{"compound": "amorphous Ta2O5", "system": "interstitial N", "method": "HSE06", "remark": "this method missed its lab check; a learned potential made the glass", "spread (1σ) across sites of the vertical defect level above E_v for charge +1 to 0 [eV]": 0.32, "spread (1σ) across sites of the vertical defect level above E_v for charge 0 to +1 [eV]": 0.28, "spread (1σ) across sites of the vertical defect level above E_v for charge 0 to -1 [eV]": 0.17, "spread (1σ) across sites of the vertical defect level above E_v for charge -1 to 0 [eV]": 0.42, "spread (1σ) across sites of the vertical defect level above E_v for charge -2 to -1 [eV]": 0.23, "spread (1σ) across sites of the vertical defect level above E_v for charge -2 to -3 [eV]": 0.31}